formula, space group, theory, remark, result
F-43m CdTe(110) on I41/amd CaCrO4(100), -, r2SCAN+rVV10, -, work of interfacial separation 0.437 J m-2; shortest nearest-neighbour distance across the interface 2.38 Å; interface dipole potential 0.0637 eV
Mo₂B (001)/Mo (110), -, r2SCAN+rVV10, -, work of interfacial separation 5.96 J m-2; shortest nearest-neighbour distance across the interface 2.21 Å; work function difference (film minus the substrate) 0.332 eV
"Sr₂Si (010) on rhombohedral Al₂O₃ (0001), lattice match 2", -, r2SCAN+rVV10 with HSE06 band edges, -, valence-band offset (film minus the substrate) 5.96 eV; conduction-band offset (film minus the substrate) -1.45 eV
tetragonal Ca1 La5 Te8, I4̄, DFT (r2SCAN), -, K0 49 GPa
"SrSn (010)/SrGeO₃ (100), lattice match 3", -, r2SCAN+rVV10, -, shortest nearest-neighbour distance across the interface 2.38 Å; interface dipole potential 0.0941 eV
Nb (110) on top of Y₃Al₅O₁₂ (110), -, r2SCAN+rVV10 with HSE06 band edges, this method failed a lab check: a barrier's change between two metals on one substrate, n-type SBH 1.78 eV; p-type SBH 4.47 eV
V on AlP(001), -, DFT (r2SCAN), -, interface energy E_int -0.00895 J m-2
tetragonal Hf2 N3 Ti1, I4/mmm, DFT (r2SCAN), -, E_f -1.9 eV/atom